At the PET-OMat-S (machine-learned potential) level, Fe7Sn (I4/mmm) (-1% uniaxial strain along [001]) shows a volume of 13 Å^3/atom.
At the PBEsol level, Ge4SnSe2Te3 (R-3m, rhombohedral) shows a volume of 25 Å^3/atom.
According to SevenNet-l3i5 (machine-learned potential), Nb3Si5C8 (P3m1, trigonal) has a volume of 12 Å^3/atom.
At the LDA level, Ta4RhIn (I422) shows a volume of 17 Å^3/atom.